B3V2 [Cmcm] / DFT (r2SCAN) / shear modulus μ 253 GPa / Young's modulus E 591 GPa
Sc6Hg2N [Fm-3m] / DFT (PBEsol) / shear modulus μ 59 GPa / Young's modulus E 146 GPa
Al3CoNi2Y3 [P-62m] / DFT (PBEsol) / shear modulus μ 35 GPa / Young's modulus E 93 GPa
Ba2O6PbTi [Fm-3m] / DFT (r2SCAN) / shear modulus μ 90 GPa / Young's modulus E 225 GPa